* Re2Al in I4/mmm, no. 139, Re-rich by 0.2 at.%: PBEsol + dilute-defect thermodynamics (remark: the same calculation in r2SCAN missed its lab check on diffusion in compounds; the path's top is no true saddle, so the barrier is a little low) Q_eff(V_Re, ⟂ c, 300 °C) = E_f + Em 5.25 eV